First-principles data

Formula; Space group; Case; Theory; Remark; γ_surf [J m-2]
CdCsAs; P4/nmm; (100) face, 9.2 Å thick layer; HISS; doubtful: it includes the strain energy of another functional's geometry; 0.37
InBa4O; I41/a; (001) face, 9.0 Å thick layer; DFT-HSE06; doubtful: it includes the strain energy of another functional's geometry; 0.32
Sn5Pd2La4; C2/m; (110) face, 8.6 Å thick layer; DFT-PBEsol; -; 1.16
Bi2SSe2; Pnma; (010) face, 8.1 Å thick layer; r2SCAN+D3(BJ)-ATM; doubtful: it includes the strain energy of another functional's geometry; 0.40
CoSc5; C2/m; (110) face, 12.4 Å thick layer; DFT-HSE06; doubtful: it includes the strain energy of another functional's geometry; 1.54
orthorhombic perovskite CrCaO3; -; (001) face, 5.2 Å thick layer; DFT-PBEsol; not the ground state; 1.06
AlCuRhSc; F-43m; (110) face, 8.7 Å thick layer; DFT-PBEsol; -; 1.53
TiLi2N2; P-3m1; (11-20) face, 9.1 Å thick layer; HSE12s; doubtful: it includes the strain energy of another functional's geometry; 1.65
Ni5Sc4Ca; P4/mmm; (101) face, 12.4 Å thick layer; optB88-vdW; doubtful: it includes the strain energy of another functional's geometry; 1.94
Bi5Se8; F-43m; (001) face, 17.9 Å thick layer; r2SCAN+D4+SOC; doubtful: it includes the strain energy of another functional's geometry; 0.22
FeWBaP2; I-4m2; (100) face, 5.8 Å thick layer; DFT-r2SCAN; doubtful; 1.46
VP; I41md; (100) face, 14.1 Å thick layer; DFT-PBEsol; -; 3.13
Ti2FeIn; P4/mmm; (110) surface, 6.1 Å film; SevenNet-0 (machine-learned potential); -; 1.53
Al4N2PAs; P3m1; (11-20) surface, 3.5 Å film; SevenNet-l3i5 (machine-learned potential); -; 0.23
GaInTe; P3m1; (11-20) face, 4.2 Å thick layer; DFT-PBEsol; -; 0.36
Ni2CaP4; Fddd; (100) face, 5.1 Å thick layer; DFT (LDA); doubtful: it includes the strain energy of another functional's geometry; 1.06
CaSn2S5; P-1; (010) surface, 12.8 Å film; PET-MAD-S 1.6 (machine-learned potential); -; 0.46
CrMo3Nb4; P4/mmm; (110) face, 4.5 Å thick layer; DFT-r2SCAN; doubtful: it includes the strain energy of another functional's geometry; 2.60
ZnAgZr4; P4/mmm; (110) face, 9.2 Å thick layer; DFT (LDA); doubtful: it includes the strain energy of another functional's geometry; 1.88
ZnCuHf; P-6m2; (11-20) face, 6.4 Å thick layer; DFT-HSE06; doubtful: it includes the strain energy of another functional's geometry; 1.78
Cd3SSe2; Cc; (010) face, 6.4 Å thick layer; DFT-HSE06; -; 0.38
MoW2Ta; F-43m; (110) face, 6.7 Å thick layer; PET-OMat-S (machine-learned potential); -; 3.00
InSrClBr2; P21/m; (010) face, 14.1 Å thick layer; vdW-DF3-opt2; doubtful: it includes the strain energy of another functional's geometry; 0.28
BaCuZn2; R-3m; (11-20) surface, 6.4 Å film; SOGGA; doubtful: it includes the strain energy of another functional's geometry; 0.88
LaPd2Au; Pmma; (001) surface, 13.7 Å film; DFT-PBEsol; -; 1.10
Pd2TeSe6; P-31m; (0001) face, 4.8 Å thick layer; DFT-PBEsol; -; 0.24
Zn2Ag4Ca; I4/mmm; (101) face, 12.5 Å thick layer; PET-OMat-S (machine-learned potential); -; 0.83
ferruccite (NaBF4); Cmcm; (100) surface, 6.8 Å film; MACE-MPA-0 (machine-learned potential); -; 0.15
Pb5SSe3Te; I4mm; (100) surface, 8.7 Å film; DFT-r2SCAN; -; 0.24
In4Sc4Y5; I4/m; (101) face, 13.2 Å thick layer; DFT (LDA); doubtful: it includes the strain energy of another functional's geometry; 1.37
InRh2Ba; R-3m; (11-20) face, 6.9 Å thick layer; DFT-HSE06; doubtful: it includes the strain energy of another functional's geometry; 0.94
Ga4Ir2Sc3; C2/m; (100) face, 8.5 Å thick layer; PET-MAD-S 1.6 (machine-learned potential); -; 1.76